First-principles data

cubic Ti$_2$NbIn intermetallic in Fm$\bar{3}$m by r²SCAN+D3(BJ) -> calculated E$_{gap}$ 0.00 eV
monoclinic CdZnH$_2$O$_2$F$_2$ in Pm by LC-ωPBE -> calculated E$_{gap}$ 9.73 eV
CsKSb2STe2Se in P1 by TPSSh -> calculated E$_{gap}$ 1.88 eV
tetragonal Hf$_4$ZrCu intermetallic in P4/mmm by HSE06 hybrid DFT -> calculated E$_{gap}$ 0.00 eV
LaRuIrB2 in I-4m2 by HSE12s -> calculated E$_{gap}$ 0.00 eV
monoclinic Sc$_6$N$_3$S$_2$O in C2/m by HSE12s+SOC -> calculated E$_{gap}$ 0.00 eV
orthorhombic rubidium selenide in Fdd2 by HSE06 hybrid DFT -> calculated E$_{gap}$ 2.58 eV
cubic LiHfIrSn intermetallic in F$\bar{4}$3m by HSE06 hybrid DFT -> calculated E$_{gap}$ 2.33 eV